{"compound": "orthorhombic strontium pyrotantalate", "space_group": "Cmcm, orthorhombic", "system": "point defect K(Sr) (12-fold site), on 1 of 8 sublattice sites", "method": "optB88-vdW", "remark": "doubtful: it includes the strain energy of another functional's geometry", "substitution energy [eV]": 4.47}
{"compound": "monoclinic NiS₆F₂", "space_group": "C2/m, monoclinic", "system": "point defect Co(Ni), on 1 of 4 sublattice sites", "method": "rVV10", "remark": "not the ground state", "substitution energy [eV]": 0.02}
{"compound": "trigonal Ta₄Nb₅", "space_group": "P-3m1, trigonal", "system": "point defect Mn(Ta) (next to 8 Nb), on 1 of 16 sublattice sites", "method": "PBEsol", "substitution energy [eV]": 0.20}
{"compound": "tetragonal Cu₂AlBSe₄", "space_group": "I-4, tetragonal", "system": "point defect Pb(B), on 1 of 4 sublattice sites", "method": "r2SCAN", "substitution energy [eV]": 0.80}
{"compound": "trigonal TiV₈Mo₃", "space_group": "P3m1, trigonal", "system": "point defect Pb(Mo) (next to 3 Mo, 1 Ti and 12 V), on 1 of 9 sublattice sites", "method": "PBEsol", "substitution energy [eV]": 1.22}
{"compound": "tetragonal Ag₂Zn₂Sn", "space_group": "P4/mbm, tetragonal", "system": "point defect Au(Zn), on 1 of 12 sublattice sites", "method": "BEEF-vdW", "remark": "doubtful: it includes the strain energy of another functional's geometry", "substitution energy [eV]": -0.43}
{"compound": "chalcopyrite copper gallium sulfide", "system": "point defect Na(Ga), on 1 of 8 sublattice sites", "method": "HSE06", "remark": "doubtful: it includes the strain energy of another functional's geometry", "substitution energy [eV]": 2.30}
{"compound": "theta-tantalum nitride", "space_group": "P-6m2, hexagonal", "system": "point defect Rh(Ta), on 1 of 18 sublattice sites", "method": "HSE06", "substitution energy [eV]": 3.90}
{"compound": "monoclinic Zn₃SSe₂", "space_group": "Cc, monoclinic", "system": "point defect Cl(S), on 1 of 6 sublattice sites", "method": "PET-OMat-S+D3(BJ) (machine-learned potential)", "substitution energy [eV]": 0.54}
{"compound": "orthorhombic Pt₃Ge₂", "space_group": "Cmcm, orthorhombic", "system": "point defect Sn(Ge) (7-fold site), on 1 of 12 sublattice sites", "method": "BEEF-vdW", "remark": "doubtful: it includes the strain energy of another functional's geometry", "substitution energy [eV]": 0.11}
{"compound": "paratellurite (tellurium dioxide)", "system": "point defect Mn(Te), on 1 of 16 sublattice sites", "method": "PBEsol", "substitution energy [eV]": -0.51}
{"compound": "monoclinic RuCo₂CuAl₄", "space_group": "C2/m, monoclinic", "system": "point defect Ni(Co), on 1 of 8 sublattice sites", "method": "r2SCAN+rVV10", "substitution energy [eV]": -0.19}